DFT-r2SCAN predicts that a Ga atom (neighbours O at 1.85, 1.88, 1.89, 1.93 and 2.26 Å; nearest metal Ga at 3.08 Å; 3.48 Å from the defect) at interstitial H (charge +1; as a hydroxyl; nearest metals Ga at 2.3 Å, Ga at 2.4 Å, Zn at 2.4 Å, Ga at 2.7 Å and Ga at 2.8 Å) in amorphous Ga-Zn oxide (Ga:Zn = 5:1) (remark: such values missed their lab check; a learned potential made the glass; the sign means little, as η is near 1) has a ⁷¹Ga quadrupolar coupling constant C_Q of 10.0 MHz and an EFG tensor asymmetry of 1.
DFT-r2SCAN predicts that a Ga atom (bonded to 4 O at 1.84 to 1.89 Å) in In-Ga-Zn oxide (amorphous, 1:2:1 metal atomic ratio) (pristine structure from quench run 4) (remark: such values missed their lab check; a learned potential made the glass) has a ⁷¹Ga quadrupolar coupling constant C_Q of -16.6 MHz and an EFG tensor asymmetry of 0.62.
LAK on r²SCAN geometries predicts that a Ga atom (neighbours O at 1.89, 1.90, 2.00 and 2.13 Å; H at 1.64 Å; nearest metal Zn at 2.87 Å; 1.64 Å from the defect) at interstitial H (charge -1; as H on metal; nearest metals Ga at 1.6 Å, Zn at 1.8 Å, Zn at 2.5 Å, Ga at 2.6 Å and Zn at 2.7 Å) in InGaZnO₄ (amorphous, quench rate = 3 K/ps) (remark: such values missed their lab check; a learned potential made the glass; usually not the lowest form at this charge) has a ⁷¹Ga quadrupolar coupling constant C_Q of -9.2 MHz and an EFG tensor asymmetry of 0.52.
HSE06 on r²SCAN geometries gives a Ga atom (bonded to 4 O; 3.27 Å from the defect) at an O vacancy (charge 0; the missing O was bonded to 4 In; nearest metals In at 1.9 Å, In at 2.1 Å, In at 2.2 Å, Ga at 3.3 Å and In at 3.6 Å) in amorphous In-Ga-O with In:Ga = 1:2 (remark: such values missed their lab check; a learned potential made the glass) a ⁷¹Ga quadrupolar coupling constant C_Q of 5.2 MHz.
HSE06 on r²SCAN geometries gives a Ga atom (bonded to 4 O; 4.00 Å from the defect) at an O vacancy (charge 0; the missing O was bonded to 3 Ga; nearest metals Ga at 1.2 Å, Ga at 1.9 Å, Ga at 2.5 Å, Ga at 3.3 Å and Ga at 3.4 Å) in amorphous Ga₂O₃ (a-Ga₂O₃) (remark: such values missed their lab check; a learned potential made the glass; includes a lasting rearrangement of the glass) a ⁷¹Ga quadrupolar coupling constant C_Q of -20.1 MHz.
r²SCAN with semicore states predicts that a Ga atom (bonded to 4 O at 1.80 to 1.94 Å) in In-Ga-Zn oxide (amorphous, 2:1:1 metal atomic ratio) (pristine structure from quench run 4) (remark: such values missed their lab check; a learned potential made the glass) has a ⁷¹Ga quadrupolar coupling constant C_Q of -32.9 MHz.
LAK on r²SCAN geometries gives a Ga atom (with a share of the trapped electrons; neighbours O at 1.82, 1.89 and 2.00 Å; nearest metal Zn at 2.39 Å; 3.39 Å from the defect) at interstitial H (charge -1; as a hydroxyl; nearest metals Ga at 2.4 Å, Zn at 2.5 Å, Zn at 2.5 Å, Zn at 2.6 Å and Zn at 3.0 Å) in amorphous Ga-Zn-O with Ga:Zn = 1:5 (remark: such values missed their lab check; a learned potential made the glass; it may ionize in a larger cell; metals trap two of the electrons, and in HSE06 such forms are almost never as stable as charge +1; includes a lasting rearrangement of the glass; the sign means little, as η is near 1) a ⁷¹Ga quadrupolar coupling constant C_Q of 27.0 MHz and an EFG tensor asymmetry of 0.90.
HSE06 on r²SCAN geometries predicts that a Ga atom (bonded to 4 O; 3.64 Å from the defect) at an O vacancy (charge 0; the missing O was bonded to 2 In, 1 Ga and 1 Zn; nearest metals In at 1.9 Å, In at 2.2 Å, Ga at 2.4 Å, Zn at 3.0 Å and Zn at 3.4 Å) in In-Ga-Zn oxide (amorphous, 2:1:3 metal atomic ratio) (remark: such values missed their lab check; a learned potential made the glass; includes a lasting rearrangement of the glass) has a ⁷¹Ga quadrupolar coupling constant C_Q of 16.6 MHz.